Simulation summary

| formula | symmetry | system | method | result |
|---|---|---|---|---|
| K2As | R-3m | (0001) surface | r2SCAN+rVV10 | work function φ 1.59 eV |
| ZrBaTe3 | Pnma | - | HSE06 | calculated smallest direct band-gap energy Eg,dir 0.34 eV; calculated band gap with SOC 0.20 eV |
| Ni5Zn2Si | I4/mmm | (114) surface | the study of adsorption in HSE06 (starting from r2SCAN's structures) | HSE06-calculated hydrogen adsorption energy ΔE_H -0.89 eV; HSE06-calculated sulfur adsorption energy ΔE_S -1.768 eV; E_ads(H) − E_ads(S) (HSE06) 0.88 eV |
| Hf3SiO8 | I-42m | - | HSE06 | calculated smallest direct band-gap energy Eg,dir 6.58 eV; calculated band gap with SOC 6.31 eV |